Simulation summary

[DFT-LDA] wz-Al0.75Sc0.25N with a cation-site In concentration of 2.08%, fully relaxed, one Al35Sc12InN48 SQS, uniform switching through the layered hexagonal (P6_3/mmc) structure (remark: the same calculation in r2SCAN+rVV10 missed its lab check; real films switch at far lower fields): ideal coercive field from the steepest point of the switching energy profile, forward = 14.2 MV/cm, intrinsic coercive field from the maximum slope of the switching path, backward = 13.3 MV/cm
[DFT (PBEsol)] polar orthorhombic (Pca21) Hf0.5Zr0.5O2 with La on 6.25% of the cation sites and compensating vacancies on 1.56% of the O sites, (001) film at -2% biaxial strain, one quasi-random Hf15Zr15La2O63 cell, uniform polarization reversal with the polar and spacer layers swapping roles (remark: the same calculation in r2SCAN+rVV10 missed its lab check; real films switch at far lower fields): ideal coercive field from the steepest point of the switching energy profile, forward = 10.6 MV/cm, intrinsic coercive field from the maximum slope of the switching path, backward = 4.4 MV/cm
[DFT-LDA] wurtzite AlN with Zn on 25% of the cation sites and Si on 25% of the cation sites, stress-free, one quasi-random Al24Zn12Si12N48 cell, uniform polarization reversal through the layered hexagonal structure (remark: the same calculation in r2SCAN+rVV10 missed its lab check; real films switch at far lower fields): ideal coercive field from the steepest point of the switching energy profile, forward = 42.1 MV/cm, intrinsic coercive field from the maximum slope of the switching path, backward = 40.3 MV/cm
[DFT (PBEsol)] polar orthorhombic (Pca21) HfO2 with Al on 6.25% of the cation sites and compensating vacancies on 1.56% of the O sites, (111) film at +1% biaxial strain, one quasi-random Hf30Al2O63 cell, uniform polarization reversal with oxygen crossing the cation planes, through Pbcm (remark: the same calculation in r2SCAN+rVV10 missed its lab check; real films switch at far lower fields): ideal coercive field from the steepest point of the switching energy profile, forward = 18.1 MV/cm, intrinsic coercive field from the maximum slope of the switching path, backward = 17.8 MV/cm